Calculated properties

BeZn2SSe2 in Imm2
functional: HSE06 hybrid DFT
calculated bandgap: 3.13 eV

GaAs in P2/m
functional: HSE06 hybrid DFT
calculated bandgap: 0.00 eV
measured: GaAs (cubic, F-43m): band gap 1.42 eV (direct)

Rb2CuAgHfTe4 in C222, at 2 GPa
functional: SCAN0
calculated bandgap: 2.73 eV

Pd3Au2Ga2 in C2/m, -1% uniaxial strain along [001]
functional: HSE12s
calculated bandgap: 0.00 eV

Mg3Cd2ZnSe6 in P3m1
functional: HSE06 hybrid DFT
calculated bandgap: 2.17 eV

SnPbHg6Se6Te2 in Pm
functional: HSE06 hybrid DFT
calculated bandgap: 0.00 eV

Nd2Ru2Al2C in C2/m
functional: v2-sregTM
calculated bandgap: 0.00 eV

CsRbK4Br6 in C2/m
functional: HSE06 hybrid DFT
calculated bandgap: 5.44 eV

Sn6Ge7Pb3 in Pm, pressurized to 2 GPa
functional: TASK
calculated bandgap: 0.00 eV

ZrCo5 in F-43m, uniaxially strained by -1.2% along [111]
functional: HSE06 hybrid DFT
calculated bandgap: 0.00 eV

MnSeO5 in C2/c
functional: HSE06 hybrid DFT
calculated bandgap: 1.63 eV

TaWMo4CoIr in Pmm2
functional: DFT (PBEsol)
calculated bandgap: 0.00 eV